Computed values

WMo2 (Fmmm, #69), (100) surface, thickness t = 7.8 Å | r²SCAN+rVV10 (remark: doubtful: it includes the strain energy of another functional's geometry) | E_surf: 4.11 J m⁻²
MgTaNbO6 (P-421m) | DFT-PBEsol | CBM effective mass: 1.94 m_0
InGaAl2As2Sb2 (Pm), Sn substituting for Al (next to 3 As and 1 Sb), under +1.2% of biaxial strain in the (001) plane (on the ordered crystal's own axes), 1 in 8 | DFT-PBE | unit-cell edge length a: 7.487 Å | lattice constant b: 4.358 Å | unit-cell edge length c: 7.550 Å | average distance from the impurity site to the 4 nearest atoms: 2.805 Å | change in average atomic volume: 0.458 %
WSnTe3Se (C2/m, #12) | DFT-PBEsol | volume: 30.1 Å³/atom
CoNiSi4 (C2/m, #12), (100) surface, thickness t = 6.2 Å | DFT-PBE | WF: 4.98 eV
SnO (tin monoxide) (Pmn21, #31), bismuth substituting for tin (Bi_Sn), with 25% bismuth | PBE+D3(BJ) | unit-cell edge length a: 3.592 Å | lattice constant b: 5.754 Å | unit-cell edge length c: 3.446 Å | average distance from the impurity site to the 3 nearest atoms: 2.284 Å | change in average atomic volume: -4.976 %
Nb2Ti2C3N (I4/mmm, #139) | DFT-PBE (remark: doubtful: it includes the strain energy of another functional's geometry) | ΔH_f: -1.02 eV per atom
La2Co2O3Se2 (I4/mmm, #139), (100) surface, thickness t = 6.0 Å | PET-OMat-S (machine-learned potential) (remark: not the ground state) | E_surf: 0.88 J m⁻²